With DFT (r2SCAN), we obtain for a Zn atom (bonded to 4 O; 3.99 Å from the defect) at an O vacancy (charge +2; the missing O was bonded to 1 Ga and 2 Zn; nearest metals Zn at 2.0 Å, Zn at 2.0 Å, Ga at 2.6 Å, Ga at 2.9 Å and In at 3.7 Å) in am-InGaZnO4 (remark: not checked against measurements; a learned potential made the glass; includes a lasting rearrangement of the glass; without the cell's charged background, about 0.2 eV higher per unit of positive charge; with the core hole its sign may differ) an initial-state Zn 1s core-level binding energy shift relative to the Zn average in the defect-free film of -0.47 eV and a ΔEB(Zn 1s, initial state) with respect to the same site in the defect-free cell of -0.05 eV.

Calculations on Hf0.5Zr0.5O2 in the polar orthorhombic Pca2_1 structure with Y replacing 6.25% and Ge replacing 3.12% of the cations, charge-balanced by vacancies on 1.56% of the O sites (stress-free, Zr15Hf14Y2GeO63 SQS supercell, one configuration) with HSE06 on r²SCAN+rVV10 geometries (remark: not checked against measurements) yield a theoretical bandgap (counting any defect levels) of 5.18 eV.

Calculations on gaseous W(CO)(PH3) (name: carbonyl(phosphine)tungsten) with ωB97M-V//ωB97X-D3(BJ) (remark: the singlet is spin-contaminated, so the true gap is probably about twice this) yield a S–T gap E_singlet − E_triplet (without ZPVE) of 0.27 eV.

Calculations on an O atom (bonded to 1 In and 3 Zn at 1.96 to 2.21 Å) in amorphous oxide with a metal composition of In:Ga:Zn = 2:1:2 (melt-quench model no. 4, without defects) with HSE06 on r²SCAN geometries (remark: such values missed their lab check; a learned potential made the glass; the sign means little, as η is near 1) yield a ¹⁷O QCC (C_Q) of -3.58 MHz.

With r²SCAN on r²SCAN+rVV10 geometries, we obtain for a surface O atom (bonded to H and Si; donating an H bond to O; 1.9 Å below the adsorbate-free surface's top heavy atom) beside reacted iPrOH (split into C3H7O (on Si) and H (on O)) on dried a-SiO2 slab with a free OH coverage of 1.4 nm⁻² and strained Si exposed at the surface (at a coverage of 0.69/nm²) (remark: one small patch, and a learned potential made the glass; the surface is metastable, as it has a lower form; other products may be lower) a net Bader charge of the oxygen atom in the ground state of -1.50 e and a q_Bader(O) with the core hole (hole charge included) of -0.86 e.

Calculations on the initially bare amorphous Al2O3 surface at an adsorbed HF coverage of 14.4 nm⁻² (1.11 nm² surface cell) with r²SCAN+rVV10 (remark: a rebuilt layer, which a real surface needn't reach; from a provisional projection; one patch of a glass that a learned potential made; the slab may be too thin) yield an average ICOHP of the intact O–Al back bonds before surface modification (lifted surface O bonded to 2 added H) of -7.42 eV and a bond-averaged ICOHP after modification between a lifted surface O bound to 2 added H and the Al neighbours to which it is still back-bonded of -4.52 eV.

With DFT (r2SCAN), we obtain for the recoil ejection of O from the surface of fluorinated monoclinic ZrO2(001), with 7.5 bridging F per nm² (1.07 nm² slab at 0 K, O launched along the outward normal from 0.22 Å below the top atom, 2 bonds to substrate Zr) (remark: on a coarse k-mesh that may miss the band edges) a theoretical slab Eg before the momentum kick of 4.43 eV.

Calculations on fluorine substituting for oxygen in amorphous indium gallium zinc oxide (In:Ga:Zn = 1:2:1) (average over sites) with HSE06 (relaxed in HSE06) (remark: a learned potential made the glass; not checked against measurements; the sites that gave a value needn't be typical) yield a reaction energy for filling the oxygen vacancy with ½F2 (charge state 0 → +1, Fermi level at the CBM, negative if favorable) of -4.27 eV and a reaction energy for filling the oxygen vacancy with ½F2 (charge state +2 → +1, Fermi level at the CBM, negative if favorable) of -4.68 eV.